DFT results

[r²SCAN] amorphous GaZnO_x (Ga/Zn = 2/1), Ga atom (bonded to 4 O; 3.87 Å from the defect) at interstitial H (charge -1; as a hydroxyl; nearest metals Ga at 2.4 Å, Zn at 2.7 Å, Ga at 2.7 Å, Ga at 3.0 Å and Zn at 3.1 Å) (remark: not checked against measurements; a learned potential made the glass; metals trap two of the electrons; without the cell's charged background, about 0.2 eV higher per unit of positive charge; with the core hole its sign may differ): Ga 1s BE shift (initial state only) vs. mean Ga BE of the defect-free film = 0.52 eV, Ga 1s binding energy shift in the initial-state approximation, relative to the same atom without the defect = 0.08 eV